tetragonal BaAuZn2Ga (space group No. 107), neutral interstitial Ga, 25-atom cell, μ_i = μ_i(pure element)
functional: GGA-PBEsol
formation energy: 0.86 eV

rhombohedral Ge2BiGaTe5 (space group No. 160), neutral vacancy on the Ge sublattice (site 2 of 2), 36-atom cell, μ_i = μ_i(pure element)
functional: vdW-DF
remark: doubtful: it includes the strain energy of another functional's geometry
formation energy: 0.22 eV

trigonal Mn6BGe2 (space group No. 157), neutral Mn on the Ge site, 27-atom cell, μ_i = μ_i(pure element)
functional: HSE
remark: doubtful: it includes the strain energy of another functional's geometry
formation energy: 1.76 eV

trigonal In4GaAlN6 (space group No. 143), neutral interstitial N, 36-atom cell, μ_i = μ_i(pure element)
functional: HSE
remark: doubtful: it includes the strain energy of another functional's geometry
formation energy: 3.41 eV

Ga4Al4TeSe7 (space group P3m1), neutral Ga vacancy (site 4 of 4), 48-atom cell, from the pure elements
functional: HSE06+D3(BJ)
remark: doubtful: it includes the strain energy of another functional's geometry
formation energy: 1.86 eV

Ba3Au (space group Cmcm), neutral H interstitial, 24-atom cell, Au-rich
functional: r²SCAN
formation energy: -0.89 eV

orthorhombic ScOF (scandium oxide fluoride) (space group No. 70), neutral vacancy on the F sublattice, 48-atom cell, μ_i = μ_i(pure element)
functional: r²SCAN+D3(BJ)-ATM
formation energy: 6.54 eV

Mg2YSi2 (space group P4/mmm), neutral Mg vacancy (site 2 of 2), 30-atom cell, from the pure elements
functional: r²SCAN
formation energy: 0.83 eV

hexagonal SrCuGe (space group No. 194), neutral vacancy on the Ge sublattice, 24-atom cell, μ_i = μ_i(pure element)
functional: r²SCAN
formation energy: 1.82 eV

orthorhombic Ba3CaTe4 (space group No. 65), neutral interstitial O, 32-atom cell, μ_i = μ_i(pure element)
functional: GGA-PBEsol
formation energy: -1.47 eV

Ge2TeS2 (space group Cc), neutral S vacancy (2-fold site), 30-atom cell, from the pure elements
functional: HSE
formation energy: 1.25 eV

hexagonal SrPdP (space group No. 187), neutral vacancy on the Sr sublattice, 24-atom cell, μ_i = μ_i(pure element)
functional: GGA-PBEsol
remark: doubtful
formation energy: 4.14 eV

monoclinic PdHF6 (space group No. 12), neutral vacancy on the F sublattice (2-fold site), 32-atom cell, μ_i = μ_i(pure element)
functional: PET-MAD-S 1.6 (machine-learned potential)
remark: doubtful: it includes the strain energy of another functional's geometry
formation energy: 2.29 eV

orthorhombic Pt3NiCuAl7 (space group No. 38), neutral vacancy on the Pt sublattice (next to 7 Al and 1 Ni), 24-atom cell, μ_i = μ_i(pure element)
functional: WC
remark: doubtful: it includes the strain energy of another functional's geometry
formation energy: 3.39 eV

orthorhombic Zr3Ni4Sb2As2 (space group No. 42), neutral vacancy on the As sublattice, 33-atom cell, μ_i = μ_i(pure element)
functional: r²SCAN+rVV10
formation energy: 5.34 eV

tetragonal YSc2GaN (space group No. 123), neutral interstitial O, 30-atom cell, μ_i = μ_i(pure element)
functional: GGA-PBEsol
formation energy: -4.21 eV

trigonal Zn2SeTe (space group No. 156), neutral vacancy on the Zn sublattice (site 4 of 8), 48-atom cell, μ_i = μ_i(pure element)
functional: GGA-PBEsol
formation energy: 3.01 eV

TiMnO4 (space group P21/c), neutral Ti-on-Mn antisite, 36-atom cell, from the pure elements
functional: r²SCAN
formation energy: -3.89 eV

hexagonal YPd3Al2 (space group No. 194), neutral interstitial C, 36-atom cell, μ_i = μ_i(pure element)
functional: optPBE-vdW
remark: doubtful: it includes the strain energy of another functional's geometry
formation energy: 1.62 eV

monoclinic Sc4GeCBi (space group No. 11), neutral interstitial Ge, 28-atom cell, μ_i = μ_i(pure element)
functional: r²SCAN+D3(BJ)
formation energy: 0.66 eV

cubic Ra2ScPtO6 (space group No. 225), neutral vacancy on the Pt sublattice, 40-atom cell, μ_i = μ_i(pure element)
functional: HSE
remark: doubtful: it includes the strain energy of another functional's geometry
formation energy: 10.75 eV

Sc2Rh5ZnB2 (space group P4/mbm), neutral Rh-on-Zn antisite, 40-atom cell, from the pure elements
functional: GGA-PBEsol
formation energy: 1.96 eV

monoclinic Ga3P2As (space group No. 9), neutral As on the P site (site 1 of 2), 36-atom cell, μ_i = μ_i(pure element)
functional: GGA-PBEsol
formation energy: 0.22 eV

orthorhombic HfTi7C2N2 (space group No. 25), neutral N on the C site (site 1 of 2), 36-atom cell, μ_i = μ_i(pure element)
functional: GGA-PBEsol
formation energy: -2.28 eV

rhombohedral InB4N4P (space group No. 160), neutral N on the P site, 40-atom cell, μ_i = μ_i(pure element)
functional: r²SCAN+rVV10
remark: doubtful: it includes the strain energy of another functional's geometry
formation energy: -1.62 eV

cubic HfZrNi4 (space group No. 216), neutral vacancy on the Hf sublattice, 24-atom cell, μ_i = μ_i(pure element)
functional: r²SCAN
formation energy: 0.69 eV

cubic CdZrF6 (cadmium hexafluorozirconate) (space group No. 225), neutral interstitial F, 32-atom cell, μ_i = μ_i(pure element)
functional: r²SCAN
formation energy: 1.37 eV

orthorhombic RaAg2SnSe4 (space group No. 23), neutral Se on the Ag site, 32-atom cell, μ_i = μ_i(pure element)
functional: HSE
remark: doubtful: it includes the strain energy of another functional's geometry
formation energy: 1.50 eV

orthorhombic Ta6NbMo (space group No. 65), neutral Nb on the Mo site, 32-atom cell, μ_i = μ_i(pure element)
functional: PET-OMAD-S (machine-learned potential)
formation energy: 0.22 eV

monoclinic ZrTiNbN3 (space group No. 15), neutral Nb on the Zr site, 36-atom cell, μ_i = μ_i(pure element)
functional: HSE
remark: doubtful: it includes the strain energy of another functional's geometry
formation energy: 1.40 eV

Hg4SSe2Te (space group P1), neutral Hg vacancy (next to 1 S, 1 Se and 2 Te), 32-atom cell, from the pure elements
functional: MACE-MPA-0 (machine-learned potential)
formation energy: 0.83 eV

monoclinic In3Ga3Al2Sb8 (space group No. 8), neutral vacancy on the Sb sublattice (next to 4 Ga), 48-atom cell, μ_i = μ_i(pure element)
functional: HSE
remark: doubtful: it includes the strain energy of another functional's geometry
formation energy: 3.72 eV